r2SCAN run on copper chromium disulfide (No. 160), (11-20)-oriented surface, 5.2 Å slab finished: mean nearest-neighbour distance = 2.245 Å, z_max − z_min of the slab's atomic positions = 3.667 Å, minimum atomic pair distance r_min = 2.176 Å
PBEsol run on Zr2Fe (No. 140), (101)-oriented surface, 4.2 Å slab finished: mean nearest-neighbour distance = 2.427 Å, z_max − z_min of the slab's atomic positions = 2.595 Å, minimum atomic pair distance r_min = 2.370 Å
PBE run on η2-AlCu, (100)-oriented surface, 10.9 Å slab finished: mean nearest-neighbour distance = 2.468 Å, z_max − z_min of the slab's atomic positions = 9.697 Å, minimum atomic pair distance r_min = 2.348 Å
PBE+D3(BJ) run on PbZnTe2 (No. 186), nanosheet, number of layers: 2 finished: mean nearest-neighbour distance = 2.764 Å, vertical height h between the lowest and highest atoms = 13.62 Å, avg. interlayer spacing = 8.404 Å
rev-vdW-DF2 run on B2CTe (No. 160), nanosheet, 1L nanosheet finished: mean nearest-neighbour distance = 1.794 Å, vertical height h between the lowest and highest atoms = 3.068 Å, a = 3.070 Å
PBE+D3(BJ) run on 2H-tantalum disulphide (No. 194), nanosheet, 1L nanosheet finished: mean nearest-neighbour distance = 2.472 Å, vertical height h between the lowest and highest atoms = 3.135 Å, a = 3.311 Å
PBEsol run on Na2Pt (No. 194), (10-10)-oriented surface, 12.7 Å slab finished: mean nearest-neighbour distance = 2.765 Å, z_max − z_min of the slab's atomic positions = 14.76 Å, minimum atomic pair distance r_min = 2.681 Å
r2SCAN run on HfSnO4 (I41md), (110) surface, 7.2 Å film finished: mean nearest-neighbour distance = 1.998 Å, z_max − z_min of the slab's atomic positions = 6.791 Å, minimum atomic pair distance r_min = 1.960 Å
PBE run on hcp elemental ruthenium (No. 194), (10-10)-oriented surface, 9.4 Å slab finished: mean nearest-neighbour distance = 2.619 Å, z_max − z_min of the slab's atomic positions = 7.604 Å, minimum atomic pair distance r_min = 2.598 Å
PBE+D3(BJ) run on InGaSeTe (No. 156), nanosheet, 1L nanosheet finished: mean nearest-neighbour distance = 2.639 Å, vertical height h between the lowest and highest atoms = 5.250 Å, a = 4.037 Å
PBEsol run on GeSiO4 (I41md), (110) surface, 8.6 Å film finished: mean nearest-neighbour distance = 1.769 Å, z_max − z_min of the slab's atomic positions = 8.369 Å, minimum atomic pair distance r_min = 1.707 Å
PBEsol run on elemental iron (No. 225), (111)-oriented surface, 7.9 Å slab (remark: doubtful) finished: mean nearest-neighbour distance = 2.333 Å, z_max − z_min of the slab's atomic positions = 5.775 Å, minimum atomic pair distance r_min = 2.333 Å